Zn4S2SeTe (P3m1) (P3m1 order with 30% unlike pairs) was studied in PET-OMat-S (machine-learned potential), where its energy relative to the P3m1 ordering with 20% unlike pairs equals 0.160 meV atom⁻¹.